Simulation summary

subsurface interstitial B under the Al-terminated Al3Ti(110) surface, 1.4 B atoms/nm², most stable site 2.15 to 5 Å deep; rev-vdW-DF2; greatest distance moved by a host atom 0.63 Å; host-lattice strain energy 1.13 eV
transition state for diffusion of P into the Si-terminated C49-TiSi2(021) surface, axes a < c < b, 1.2 P atoms/nm², between its most stable site up to 2.37 Å deep and that 2.37 to 4.73 Å deep; rev-vdW-DF2 (remark: the real surface would probably be partly covered by its own adatoms; the saddle leads to a state with a displaced host atom); greatest distance moved by a host atom 0.57 Å; host-lattice strain energy 3.03 eV
atomic nitrogen on Mo(100), the most weakly bound atom of an adsorbed layer of 5.0 N atoms/nm² (4 per cell), with the others left on the surface, most stable site; rev-vdW-DF2; maximum displacement of a substrate atom due to all N atoms in the supercell 0.35 Å; energy cost of the host-lattice distortion caused by all N atoms in the cell together 1.70 eV
S absorbed interstitially just under the (110) surface of W, 1.8 S atoms/nm², most stable site 2.15 to 4.3 Å deep; rev-vdW-DF2 (remark: metastable, as a structure with a displaced host atom lies over 1 eV lower); greatest distance moved by a host atom 0.52 Å; host-lattice strain energy 4.57 eV
subsurface P interstitial in TiSi(210) (Si/Ti termination), axes b < c < a, 1.0 P atoms/nm², most stable site 2.15 to 4.3 Å deep; rev-vdW-DF2 (remark: metastable, as a structure with a displaced host atom lies over 1 eV lower); greatest distance moved by a host atom 0.39 Å; host-lattice strain energy 1.41 eV
Si-terminated NbSi2(10-12) with N at the transition state for inward diffusion, the most weakly bound atom of an adsorbed layer of 4.9 N atoms/nm² (5 per cell), with the others left on the surface, between its most stable site on the surface and that up to 2.15 Å deep; rev-vdW-DF2; maximum displacement of a substrate atom due to all N atoms in the supercell 1.55 Å; energy cost of the host-lattice distortion caused by all N atoms in the cell together 4.26 eV
transition state for N penetration into the Ru(10-11) surface, 1.5 N atoms/nm², between its most stable site on the surface and that up to 2.15 Å deep; rev-vdW-DF2; greatest distance moved by a host atom 0.95 Å; host-lattice strain energy 2.17 eV
subsurface O interstitial in RuAl(110) (Al/Ru termination), the most weakly bound atom of an adsorbed layer of 5.3 O atoms/nm² (4 per cell), with the others left on the surface, most stable site 2.15 to 4.3 Å deep; rev-vdW-DF2; maximum displacement of a substrate atom due to all O atoms in the supercell 0.54 Å; energy cost of the host-lattice distortion caused by all O atoms in the cell together 1.80 eV
the transition state for diffusion of H into the Al-terminated γ-TiAl(110) surface, indices of the four-atom cell, the most weakly bound atom of an adsorbed layer of 10.2 H atoms/nm² (7 per cell), with the others left on the surface, between its most stable site up to 2.15 Å deep and that 2.15 to 5 Å deep; rev-vdW-DF2; maximum displacement of a substrate atom due to all H atoms in the supercell 0.13 Å; energy cost of the host-lattice distortion caused by all H atoms in the cell together 0.23 eV
interstitial O in the subsurface region of the Si-terminated MnP-type RhSi(011) surface, axes b < a < c, the most weakly bound atom of an adsorbed layer of 5.1 O atoms/nm² (4 per cell), with the others left on the surface, most stable site 2.15 to 4.3 Å deep; rev-vdW-DF2 (remark: a host atom moved far off its site); maximum displacement of a substrate atom due to all O atoms in the supercell 1.47 Å; energy cost of the host-lattice distortion caused by all O atoms in the cell together 5.73 eV
surface-bound B atom on the Si-terminated ZrSi2(021) slab, axes c < a < b, 1.6 B atoms/nm², most stable site; rev-vdW-DF2; greatest distance moved by a host atom 0.16 Å; host-lattice strain energy 0.17 eV
subsurface interstitial F under the Si-terminated TaSi2(10-12) surface, the most weakly bound atom of an adsorbed layer of 9.8 F atoms/nm² (10 per cell), with the others left on the surface, most stable site 2.15 to 4.3 Å deep; rev-vdW-DF2 (remark: the layer reconstructs the surface, and other reconstructions may be lower; metastable, as a structure with a displaced host atom lies lower); maximum displacement of a substrate atom due to all F atoms in the supercell 1.25 Å; energy cost of the host-lattice distortion caused by all F atoms in the cell together 5.13 eV
the transition state for diffusion of O into the Ir(111) surface, the most weakly bound atom of an adsorbed layer of 15.5 O atoms/nm² (9 per cell), with the others left on the surface, between its most stable site up to 2.15 Å deep and that 2.15 to 4.3 Å deep; rev-vdW-DF2 (remark: the saddle leads to a state with a displaced host atom); maximum displacement of a substrate atom due to all O atoms in the supercell 1.69 Å; energy cost of the host-lattice distortion caused by all O atoms in the cell together 7.13 eV
O absorbed interstitially just under the (100) surface of Rh, 1.7 O atoms/nm², most stable site up to 2.15 Å deep; rev-vdW-DF2; greatest distance moved by a host atom 0.61 Å; host-lattice strain energy 1.68 eV
subsurface chlorine occupying an interstitial position in Si-terminated IrSi(011), axes b < a < c, 1.3 Cl atoms/nm², most stable site 2.15 to 4.3 Å deep; rev-vdW-DF2 (remark: a whole plane shifted sideways, so it may depend on the slab's size; metastable, as a structure with a displaced host atom lies lower); greatest distance moved by a host atom 0.76 Å; host-lattice strain energy 3.60 eV